{"compound": "interfacial W replacing Al in the CSL-matched NiAl(110)/AlN(000-1) interface with N-terminated wurtzite AlN", "system": "one solute atom per 0.93 nm², with AlN strained 3.7% and -2.7% to fit a 8:11 surface-cell match at 12.4° rotation", "method": "r²SCAN", "remark": "not checked against measurements; an idealized interface, with no sites tried inside the AlN", "segregation energy from a substitutional site in bulk NiAl (negative if bound) (most stable site) [eV]": -0.51}